Simulation summary

Task: estimate the r2SCAN+rVV10 with HSE06 band edges result for P63/mmc Ti2AlC(0001) on Fm-3m PbS(111) (remark: this method failed a lab check: a barrier's change between two metals on one substrate).
Answer: hole Schottky barrier 0.909 eV

Q: What does r2SCAN+rVV10 with HSE06 band edges give for 1L-PbI₂ contacted by ZrTe₂ (remark: this method failed a lab check: a barrier's change between two contacts, against spectra)?
A: The hole Schottky barrier is 1.80 eV.

Task: estimate the r2SCAN with HSE06 band edges result for a Ti₃Ta gate on amorphous HfO₂ (remark: a learned potential made the glass; doubtful).
Answer: hole Schottky barrier 4.32 eV

Q: What does r2SCAN+rVV10 with HSE06 band edges give for CuAl₂(110) (I4/mcm) deposited on BiSe₂(100) (C2/m) (remark: this method failed a lab check: a barrier's change between two metals on one substrate)?
A: The hole Schottky barrier is 0.671 eV.

Task: estimate the r2SCAN with hybrid band edges result for amorphous Hf₀.₈Al₀.₂O₁.₉ in contact with GaN (remark: a learned potential made the glass).
Answer: hole injection barrier 1.02 eV

Task: estimate the r2SCAN with HSE06 band edges result for a MoSi gate on amorphous HfO₂ (remark: a learned potential made the glass; doubtful).
Answer: hole Schottky barrier 3.83 eV

Task: estimate the r2SCAN with HSE06 band edges result for a GaZr gate on amorphous SiO₂ (remark: a learned potential made the glass; doubtful).
Answer: hole Schottky barrier 5.35 eV

Task: estimate the r2SCAN+rVV10 with HSE06 band edges result for Au(110) (Fm3̄m) deposited on Pb₂ZrTiO₆(100) (I4mm) [perovskite (110)], coincidence cell 2 (remark: this method failed a lab check: a barrier's change between two metals on one substrate).
Answer: hole Schottky barrier 2.06 eV